Calculated properties

With PBEsol, we obtain for tetragonal Rb3WO4F [I4/mcm] (remark: without LO-TO splitting) a highest zone-center phonon frequency of 929 cm⁻¹.